First-principles data

formula  space group  case  functional  smallest-magnitude principal value of the ¹⁷O hyperfine tensor [MHz]  ¹⁷O A-tensor eigenvalue of intermediate magnitude [MHz]  ¹⁷O HFC principal value A_ii (greatest in magnitude) [MHz]  core-polarisation term of the isotropic ¹⁷O HFCC [MHz]
alpha-quartz SiO2  P3221  Sn on Si's site next to interstitial H, charge 0, spin 1/2, about C1 symmetry, nucleus: O with 2 Si at 1.62 Å, 3.4 Å from the atom with the most spin  DFT-HSE06  -6.16  -6.18  -10.1  0.76
monoclinic hafnia  P2_1/c  Ni(i) defect, charge +1, spin 1/2, about Ci symmetry, nucleus: O with 4 Hf at 2.14 to 2.28 Å, 2.68 Å from the atom with the most spin, mean of 2 alike  DFT-HSE06  3.04  3.76  3.82  -0.18